We ran harmonic transition-state theory on rev-vdW-DF2 on the dissociation of adsorbed CH3CH2CH2 into adsorbed CH3CHCH2 and H on the Al/Rh-terminated RhAl(110) surface (remark: this method missed its lab check on barriers) and found that its log10 of the forward rate constant in s⁻¹ (200 °C) is 8.3, its log10 of the forward rate constant in s⁻¹ (300 °C) is 9.1, its log10 of the forward rate constant in s⁻¹ (400 °C) is 9.6 and its log10 of the backward rate constant in s⁻¹ (300 °C, per site at unit coverages) is 4.4.